| compound | system | functional | remark | result |
|---|---|---|---|---|
| β-ZrF4(100) | reaction Zr(NH2)3* + F* + NH3(g) → Zr(NH2)4* + HF(g) at a top Zr atom (originally bonded to 6 F), 1.54 nm² cell | HSE06-D3(BJ)//r²SCAN+rVV10 | not checked against measurements; a state may be metastable | reaction energy of the ligand uptake step 1.17 eV |
| a-SiO2 (4.1 OH/nm²) | reaction O-H* + MoCl5 → O-MoCl4* + HCl at a full inhibitor layer of (tert-butyl)(dimethylamino)dimethylsilane (bound by SiMe2(tBu)(NMe2) + H* → SiC6H15* + C2H7N; 2.1 per nm²), less one molecule per cell,, 1.45 nm² cell, gas at 10 Pa | transition-state theory on HSE06-D3(BJ)//r²SCAN+rVV10 | not checked against measurements; one patch of a glass that a learned potential made; the slab has a lower form; with estimated vibrations | common logarithm of the net per-site reaction rate in s⁻¹ at 250 °C, competition from other reactions ignored -1.0; common logarithm of the net per-site reaction rate in s⁻¹ at 400 °C, competition from other reactions ignored -1.0; common logarithm of the net per-site reaction rate in s⁻¹ at 550 °C, competition from other reactions ignored -0.9 |
| gas-phase ligand exchange CoCp2 + AlCl3 → CoCpCl + AlCpCl2 | - | r²SCAN-D4//ωB97X-D3(BJ) | not checked against measurements; spin-contaminated | transition-state enthalpy at 298 K (relative to the separated reactants, doublet path, step 1 of 2) -8.3 kJ/mol |
| (010) surface of fluorinated β-Ga2O3, 11.6 F atoms/nm² | reaction Ga* + 3 F* + 2 HBr(g) → Ga vacancy + GaFBr2(g) + 2 HF(g) at a top Ga atom (originally bonded to 3 F and 2 O), 1.37 nm² cell | ωB97M-V//r²SCAN+rVV10 | r2SCAN+rVV10 missed its lab check on which materials etch; the surface is metastable, as it has a lower form | overall reaction energy, normalised to the number of atoms removed 3.81 eV |
| Si–N bond-breaking reaction between H3PO4 and Si(NH2)2F-N(SiH3)2 (silicon nitride in the cluster approximation) under aqueous conditions | 3 further explicit waters, etchant at 1 mol/L, associative path | ωB97M-V/SMD//B3LYP-D4 | this method missed its lab check; in ωB97M-V/SMD it lies below a neighboring minimum, so is no barrier from that side | Gibbs free energy of the fourth transition state (H transfer) relative to the separated reactants at 25 °C -68.3 kJ/mol |
| the gas-phase reaction SiI3OCH3 → SiHI3 + HCHO | - | r²SCAN+rVV10//PBE0-D3(BJ) | the same calculation in ωB97M-V missed its lab check on main-group barriers | single-step activation enthalpy at 298 K 308.0 kJ/mol |
| InAs (F-43m) with Si replacing 3.7% of the As atoms (6.6×10²⁰ cm⁻³) | periodic array of neutral dopants, at the undoped r2SCAN+rVV10 lattice, no spin-orbit coupling | HSE06 on r²SCAN geometries | not checked against measurements | depth of the Fermi level below the VBM 0.216 eV; depth of EF below the CB edge 0.571 eV |
| elementary step CCH2CHCCCH2CHC* + O* → CCHCH2CCCHCHC* + OH* on Ir(111) | - | optB88-vdW//rev-vdW-DF2 | the same calculation in rev-vdW-DF2 missed its lab check | Ea relative to separately adsorbed reactants 1.18 eV |
| Rh(111)-supported Ni2 cluster | lowest form found, unreacted with the surface | r²SCAN+rVV10 | this method missed its lab check; the slab's magnetism may be an artefact | average adatom–adatom binding energy per atom of the cluster, isolated-adatom reference (positive = attractive) 0.14 eV; energy cost of splitting off one atom as an isolated adatom 0.28 eV; energy per atom relative to the bulk metal 0.93 eV; E_bind per atom, free-atom reference (positive = stable) 3.92 eV |
| elementary step CH2C(O)CHC(CH)O* + O* → CH2C(O)CHC(C)O* + OH* on Ru(0001) | - | harmonic transition-state theory on RPBE//rev-vdW-DF2 | - | 200 °C forward rate constant per site at unit coverages, log10(k/s⁻¹) -1.3; 300 °C forward rate constant per site at unit coverages, log10(k/s⁻¹) 1.3; 400 °C forward rate constant per site at unit coverages, log10(k/s⁻¹) 3.1; log10 of the backward rate constant in site⁻¹ s⁻¹ at 300 °C and unit coverages 5.0 |
| hydroxylated monoclinic ZrO2(-111) with 4.5 bridging OH nm⁻² | reaction C4H9O2* + H2O → C4H10O2 + OH* at a full inhibitor layer of butanal (bound by butanal + H* → C4H9O*; 3.0 per nm²), 1.33 nm² cell, gas at 10 Pa | transition-state theory on optB88-vdW//r²SCAN+rVV10 | r2SCAN+rVV10 missed its lab check on layers' densities and losses | Ea for desorption of the gaseous product (Arrhenius, 250 °C) 1.53 eV; log10 of the desorption rate constant of the gaseous product in s⁻¹ at 250 °C 4.1 |
| clean GaN(0001) with N adatoms, strained by +1.5% in its plane | reaction 2 N (adatoms) → N2(g) (desorption of a group V dimer) at two adatoms in neighbouring hollows (bare N and bare N), not counting the cost of moving one adatom there from the 2×2 pattern, 1.08 nm² cell | HSE06-D3(BJ)//r²SCAN+rVV10 | not checked against measurements | energy change of reaction, final state = separated products 0.12 eV |